| Compound | Space group | Theory | Remark | Formation energy referenced to the Pm-3m phases of Sc3InN and La3InN [meV/atom] |
|---|---|---|---|---|
| La2ScInN | P4/mmm | hybrid DFT (HSE06) | doubtful: the cell and its end members may not have kept one structure | 86.61 |